F in No. 166 / r2SCAN+D3(BJ) (remark: doubtful) / volume 14.4 Å³/atom
Tl2O2ClBr in No. 25 / r2SCAN+D3(BJ) / volume 22.1 Å³/atom
lutetium sulfide (Lu2S3) in No. 15 / PET-OMat-S+D3(BJ) (machine-learned potential) / volume 23.1 Å³/atom
zinc-blende BeS in F-43m, +2% uniaxial strain along [001] / PBEsol / volume 14.3 Å³/atom